O5 Sr1 V2 [Pmmn]; r²SCAN+U; density: 4.19 g/cm³; energy above competing phases: -1 meV/atom